First-principles data

Crystal  Space group  Theory  Lowest optical phonon at the zone centre (negative if imaginary) [cm⁻¹]
ordered GaP0.25As0.5Sb0.25  P3m1  MACE-MPA-0+D3(BJ) (machine-learned potential)  44.32
ordered CdSe0.5Te0.5  R3m  PBEsol  29.29